Simulation summary

HSE06 ΔSCF on r2SCAN geometries predicts that Se on O's site in InGaZnO4 in P2/m (Ga and Zn ordered in rows, charge 0, on the O site with 1 Ga at 1.94 Å and 3 In at 2.21 to 2.23 Å, atom: Ga with 4 O at 1.90 to 1.93 Å and 1 Se at 2.30 Å, 2.3 Å from the defect) (remark: such values missed their lab check, which had only other elements) has a core-level Ga 2p binding-energy shift (relative to the perfect crystal) of 0.06 eV.
HSE06 (relaxed in HSE06) predicts that O_i defect in amorphous In-Ga-Zn oxide, cation ratio In:Ga:Zn = 5:1:6 (at a site where it rests at charge 0 as a peroxide ion, with O bonded to In at 2.17 Å, Zn at 2.21 Å, In at 2.55 Å, and O bonded to In at 2.13 Å, In at 2.38 Å, In at 2.41 Å) (remark: a learned potential made the glass; not checked against measurements, and a related check on crystals missed; one site in one model) has an effective correlation energy U of -0.46 eV.
DFT-HSE06 gives nitrogen substituting for oxygen (N_O) in ordered Hf0.5Zr0.5O2 in Pc (polar orthorhombic phase, Hf and Zr in alternate (001) planes, charge +2, spin 1/2, on the O site with 2 Hf and 1 Zr at a mean 2.11 Å, about C1 symmetry, nucleus: N with 1 O at 1.38 Å, 1 Hf at 2.10 Å and 1 Zr at 2.22 Å, part of the defect and with the most spin) a principal ¹⁴N hyperfine value (smallest in size) of -8.91 MHz, a principal ¹⁴N hyperfine value (middle in size) of -11.2 MHz, a principal ¹⁴N hyperfine value (largest in size) of 107 MHz and a core-polarization part of the isotropic ¹⁴N hyperfine coupling of -39.1 MHz.
LDA on r2SCAN+rVV10 geometries gives a slab model of the orthorhombic Pbcn ZrO2 (111) surface (free-standing, 5 cation layers) (indices w.r.t. 5.0×5.6×5.2 Å cell, O swapped for 2 F on both sides, 2× per side per 48 Å²) (remark: not checked against measurements) an energy of the crystal that it was cut from relative to the bulk monoclinic (P21/c) phase of 198.1 meV per cation.
DLPNO-CCSD(T)/CBS//B3LYP-D4 plus ωB97M-V/SMD solvation predicts that the reaction SiF3-SiH3 + F⁻ (Si-Si cleavage, aqueous, Si cluster model) (extra explicit waters: 3, etchant: 1 M, mechanism: associative) (remark: this method missed its lab check) has a Gibbs energy of the reactant complex relative to the separated reactants (25 °C) of 49.9 kJ/mol, a Gibbs energy of the first intermediate relative to the separated reactants (adduct, 25 °C) of -18.5 kJ/mol, a Gibbs energy of the second transition state relative to the separated reactants (Si-O forms, 25 °C) of 5.0 kJ/mol, a Gibbs energy of the second intermediate relative to the separated reactants (adduct, 25 °C) of 1.1 kJ/mol, a Gibbs energy of the third transition state relative to the separated reactants (Si-Si breaks and 2 H transfers, 25 °C) of 63.4 kJ/mol and a Gibbs energy of the product complex relative to the separated reactants (25 °C) of -136.4 kJ/mol.
r2SCAN with half a core hole predicts that an O atom (neighbours In at 2.09 Å (which has 6 O), In at 2.13 Å (5 O), In at 2.13 Å (5 O)) in amorphous In-Ga oxide (In:Ga = 3:1) (defect-free, quenched sample 1, rearranged to a lower form, 1 eV broadening, energy scale calibrated to ZnO's measured peak) (remark: not checked against measurements; a learned potential made the glass) has a peak cross-section of the O K-edge absorption (1st of 4 peaks) of 0.99 Mb, a peak cross-section of the O K-edge absorption (2nd of 4 peaks) of 1.07 Mb, a peak cross-section of the O K-edge absorption (3rd of 4 peaks) of 0.50 Mb and a peak cross-section of the O K-edge absorption (4th of 4 peaks) of 0.45 Mb.
transition-state theory on optB88-vdW//r2SCAN+rVV10 gives the reaction MoOCl4 → MoOCl3* + Cl* (opening one of the surface's Si-O bonds) on amorphous SiO2 surface with a Si-CH3 density of 4.1 nm⁻² (lateral cell area 1.45 nm², under 10 Pa of gas) (remark: r2SCAN+rVV10 missed its lab check on sticking probabilities; a higher saddle may lie on the way; may include the release of crowding strain; one patch of a glass that a learned potential made; the product can fall back, so it assumes a further step that takes 1 s; the slab may have a lower form; with estimated vibrations) a log10 of the net rate per site in s⁻¹, ignoring competing reactions (150 °C) of -17.6, a log10 of the net rate per site in s⁻¹, ignoring competing reactions (250 °C) of -16.8, a log10 of the net rate per site in s⁻¹, ignoring competing reactions (350 °C) of -16.2 and a log10 of the net rate per site in s⁻¹, ignoring competing reactions (450 °C) of -15.8.
DFT-HSE06 predicts that Zr on Ti's site in anatase TiO2 in I41/amd (remark: this charge state isn't settled) has a distance from the Zr atom to its nearest neighbour, O (charge +2) of 1.97 Å, a displacement of the Zr atom from the lattice site (charge +2) of 0.07 Å, a distance from the Zr atom to its nearest neighbour, O (charge 0) of 2.03 Å and a displacement of the Zr atom from the lattice site (charge 0) of 0.00 Å.
ωB97M-V/SMD//B3LYP-D4 gives the second transition state in the aqueous cleavage of the Si-Si bond of SiHF-Si on an edge of a ten-atom cage cut from silicon and capped with H, as on a (100) face (a cluster model of silicon) by water (3 further explicit waters, in pure water, associative path; at this point: Si-Si breaks) a Si-Si Wiberg bond order (bond to the leaving group) of 0.09, an intrinsic atomic orbital charge on the central Si of 1.28 e and an intrinsic atomic orbital charge on the leaving Si of -0.41 e.
rev-vdW-DF2 gives AlH2(N(CH3)3) on IrAl(110) terminated by both Al and Ir (remark: a bond is so stretched that an adsorbate may be little more than its pieces; some starts fell apart, so it may be short-lived) a shortest bond from adsorbate Al to surface Ir of 2.45 Å, a shortest bond from adsorbate Al to surface Al of 2.88 Å, a shortest bond from adsorbate H to surface Ir of 1.65 Å, a Al-N bond length within the adsorbate of 2.08 Å, a longest C-N bond length within the adsorbate of 1.49 Å and a Al-H bond length within the adsorbate of 1.61 Å.
transition-state theory on rev-vdW-DF2//r2SCAN+rVV10 gives the reaction AlMe3 → AlMe2* + Me* (AlMe3 = trimethylaluminium) at a full inhibitor layer of acetic acid (bound by AcOH → C2H3O2* + ½ H2; 7.4 per nm²), less one molecule per cell, on bare W(110) (1.48 nm² cell, gas at 10 Pa) (remark: not checked against measurements; from a constrained structure, not a true saddle; the inhibitors move aside, over an unknown barrier; the true top may be higher; with estimated vibrations) a log10 of the rate constant of the reaction from the adsorbed state in s⁻¹ (250 °C) of -1.4.
LAK ΔSCF on r2SCAN geometries gives a W atom (bonded to 2 O at 1.97 to 2.36 Å and 8 W at 2.71 to 3.27 Å; in the electrode's outer plane) in a stack of W(110)/a-Al2O3/W(110) stack with 6.2 extra O atoms per nm² (remark: atoms' shifts narrowly missed their lab check; one small model of the interface; the stack has a lower, rebuilt form) a core-level W 4f7/2 binding energy (from the Fermi level, calibrated to one measured line) of 31.64 eV and a core-level W 4f binding-energy shift (relative to the mean line inside the electrode) of 0.45 eV.
rev-vdW-DF2//r2SCAN+rVV10 gives the reaction Ga* + 3 F* + 2 H(Me2amd)(g) → Ga vacancy + GaF(Me2amd)2(g) + 2 HF(g) (Me2amd = N,N'-dimethylacetamidinate) at a top Ga atom (originally bonded to 3 F and 2 O) on (010) surface of fluorinated β-Ga2O3, 11.6 F atoms/nm² (1.37 nm² slab cell) (remark: r2SCAN+rVV10 missed its lab check on which materials etch; the surface is metastable, as it has a lower form) an overall reaction energy per atom removed of 3.58 eV.
DFT-PBEsol gives randomly distributed substitutional Al on Ru sites in ruthenium in P6_3/mmc (N_defects/N_sites = 6.2/100) a shortest distance from Al to the nearest Al of 2.71 Å, a shortest distance from Al to the nearest Ru of 2.60 Å and a shortest distance from Ru to the nearest Ru of 2.56 Å.
DFT-r2SCAN predicts that an O atom (bonded to 1 Ti at 1.91 Å and 2 Zr at 2.07 to 2.14 Å; bonded to the added Ti; 4.3 Å into the monoclinic ZrO2(010) from the electrode's outer plane) at Ti on Zr's site (3.0 Å into the monoclinic ZrO2(010) from the electrode's outer plane) in a stack of stack of ZrO2 (monoclinic, (010) orientation) between TiN(001) electrodes with its oxygen content raised by 5.5 atoms/nm² (remark: one small model of the interface) has a Bader charge of O (ground state) of -1.25 e and a gain of electrons on the atom with a core hole (in the bands within about 1 eV of the Fermi level) of 0.00.
DFT-HSE06 predicts that an O vacancy filled by one H in amorphous In-Ga-Zn oxide, In:Ga:Zn atomic ratio 4:1:1 (mean across sites, E_F at CBM, reservoirs ½O2 and ½H2) (remark: a learned potential made the glass; not checked against measurements) has a formation energy (charge +1) of 2.92 eV.
DFT-r2SCAN predicts that the V_Co–C complex in cobalt monosilicide in P2_13 (2 Co and 4 Si around the carbon atom) (remark: rough, from a coarse k-mesh) has a relaxation volume of 1.2 Å³.
r2SCAN+rVV10 gives the band of the Ru-C stretch of CH bonded to two C and Ru (mixed with the motion of the slab's own bonds; Ru-Si stretch of Si bonded to Ru and four Si; the lower in wavenumber of 2 such; one mode per cell) at the reacting site after the step Si-H* + RuCp2 → Si-Ru(C5H5)* + CpH on H-terminated Si(100)-(2×1) (one H per dimer atom) (1.2 nm² per periodic cell) (remark: the product may have lower forms; less sure, as it couples to atoms that were held) a harmonic wavenumber of 346 cm-1 and a harmonic wavenumber with D in place of H of 335 cm-1.
ωB97X-D3(BJ) gives gaseous RhHF2 (name: difluorohydridorhodium) a harmonic wavenumber (mode 1 of 6 in ascending order) of 156 cm-1, a harmonic wavenumber (mode 2 of 6 in ascending order) of 192 cm-1, a harmonic wavenumber (mode 3 of 6 in ascending order) of 584 cm-1, a harmonic wavenumber (mode 4 of 6 in ascending order) of 680 cm-1, a harmonic wavenumber (mode 5 of 6 in ascending order) of 718 cm-1 and a harmonic wavenumber (mode 6 of 6 in ascending order) of 2246 cm-1.
r2SCAN + T-matrix and Boltzmann transport gives arsenic substituting for germanium (As_Ge) in rutile germanium dioxide in P4_2/mnm (q = +1, w/o free-carrier scattering, directional avg.) (remark: this method missed its lab check on dopants that give free carriers; the defect's scattering is probably a little low; the change in the bonds probably reaches beyond the atoms calculated) a lattice thermal conductivity at 300 K (1e17 defects/cm³) of 53.5 W/(m K), a lattice thermal conductivity at 300 K (1e18 defects/cm³) of 53.5 W/(m K), a lattice thermal conductivity at 300 K (1e19 defects/cm³) of 53.3 W/(m K), a lattice thermal conductivity at 300 K (1e20 defects/cm³) of 51.5 W/(m K) and a lattice thermal conductivity at 300 K (1e21 defects/cm³) of 41.1 W/(m K).
transition-state theory on ωB97M-V//r2SCAN+rVV10 predicts that dicarbonyl(cyclopentadienyl)(ethyl)ruthenium adsorbed on amorphous Al2O3 with 7.2 OH per nm² (1.11 nm² cell, gas at 10 Pa) (remark: not checked against measurements; includes a surface proton's move; one patch of a glass that a learned potential made; the slab has a lower form) has a log10 of the equilibrium fractional coverage by the intact molecule, ignoring reactions (250 °C) of -5.9.
scalar-relativistic r2SCAN predicts that a two-atom system of uncharged Se and Hf in free space (for the lowest-energy unrestricted determinant found) has an expectation value of S² (1.4 Å apart) of 2.01, an expectation value of S² (1.5 Å apart) of 0.68, an expectation value of S² (1.6 Å apart) of 0.59, an expectation value of S² (1.8 Å apart) of 0.53, an expectation value of S² (2 Å apart) of 0.57 and an expectation value of S² (2.2 Å apart) of 0.62.
rev-vdW-DF2 predicts that Ni(CO)4* → Ni(CO)3* + CO* on Al/Ni-terminated NiAl(110) with 22.4 Ni/nm² preadsorbed (slab cell with a surface area of 0.94 nm²) (remark: this method missed its lab check on clean surfaces' barriers; it binds differently on the clean surface) has an energy of the transition state less that on the clean surface, both relative to the gas of -2.05 eV.
rev-vdW-DF2 on r2SCAN+rVV10 geometries predicts that single In atom on freestanding monolayer 1H-MoS2 with an O_S substitutional defect in the upper face (remark: the same calculation in r2SCAN+rVV10 missed its lab check) has a binding energy (at its deepest site, against the free atom, positive if bound) of 1.67 eV, an energy relative to the free atom (at the transition state for passing through) of 5.33 eV, an energy relative to an adatom on the pristine sheet (at its deepest site) of -0.40 eV and an energy relative to an adatom on the pristine sheet (at the transition state for passing through) of 6.60 eV.
PBEsol ΔSCF on r2SCAN+rVV10 geometries gives a C atom (in C2H6N; bonded to 3 H and N; one of 2 alike) of the adsorbed product of the step Ti(NMe2)4 → Ti(NMe2)3* + NMe2* on bare Mo(110) (coverage 0.89 per nm²) (remark: its lab check passed, but had no case like this; the product may have lower forms) a core-level C 1s binding energy (from the Fermi level, calibrated to one measured line) of 285.39 eV.
DFT-r2SCAN gives interstitial As in α-Si3N4 in P31c a distance from the As atom to its nearest neighbour, Si (charge -3) of 2.30 Å.
DFT-r2SCAN gives a substitutional manganese atom in cubic diamond (C) a distance from the Mn atom to its nearest neighbour, C (charge 0) of 1.74 Å and a displacement of the Mn atom from the lattice site (charge 0) of 0.02 Å.
HSE06+rVV10 on r2SCAN+rVV10 geometries gives free-standing monolayer 1H-WS2 with two S vacancies, one in each face and as close as they can be (in a periodic sheet of 79 atoms) a highest filled level relative to the vacuum of -6.18 eV and a lowest empty level relative to the vacuum of -4.34 eV.
B2GP-PLYP-D3(BJ)//ωB97X-D3(BJ) predicts that the dissociative (e,2e) ionization of gas-phase InCl(OH) to OH⁺ and neutral InCl (remark: not checked against measurements) has a thermochemical threshold energy at 0 K of 14.47 eV.
r2SCAN-D4//ωB97X-D3(BJ) gives the gas-phase ion-pair formation e⁻ + In(SiCl3)Cl2 → In(SiCl3)Cl⁺ + Cl⁻ + e⁻ (remark: not checked against measurements) a thermochemical threshold energy at 0 K of 7.31 eV.
PBEsol on r2SCAN geometries predicts that an Al atom occupying an Ti site in amorphous TiN (average over sites) (remark: not checked against measurements; a learned potential made the glass) has a substitution energy (against bulk Al and bulk Ti) of 1.56 eV.
ωB97M-V/SMD//B3LYP-D4 with no outer waters predicts that [Si(C2H4NO2)(OH)3] in water (trigonal bipyramidal, singlet, ligand bound by 1 amine N and 1 carboxyl O; ligand, in any protonation state: glycinate) has a Wiberg bond order from Si to the ligand's carboxyl O of 0.55, a Wiberg bond order from Si to the ligand's amine N of 0.39, a lowest Wiberg bond order from Si to hydroxide of 0.66 and a highest Wiberg bond order from Si to hydroxide of 0.72.